{"compound": "Bi2Sc2TeSe", "space_group": "P4mm, #99", "system": "+1% biaxial strain in the (100) plane", "method": "MS1", "density of states within about 0.2 eV of the Fermi level [states/eV per atom]": 0.153}